First-principles data

ωB97X-D3(BJ) gives gaseous SbCl3(py)⁺ (doublet, cation of: trichloro(pyridine)antimony) a max. Hirshfeld spin on any one Cl atom of 0.30 and a Hirshfeld group spin population of the pyridine fragment of 0.01.